Simulation summary

antifluorite dimagnesium carbide, -2.4% [001] uniaxial strain
functional: r²SCAN+D4
hole mass (harmonic mean over directions): 0.439 m_e
energy relative to the unstrained cell: 7.555 meV/atom
uniaxial stress, positive in tension: -7.760 GPa